DFT results

formula	space group	theory	remark	result
RhLu2La	P4/mmm	DFT-r2SCAN	-	net spin moment 0.0 Bohr magnetons per atom
In2CuGe2P5	C2	DFT-r2SCAN	-	formation energy -0.2 eV per atom
Na2Sm3O(BO3)3	Cm	DFT-r2SCAN	4f levels left out	calculated VBM–CBM gap 3.9 eV
Th2BaSe4S2	Immm	r²SCAN+rVV10	-	formation energy -2.0 eV per atom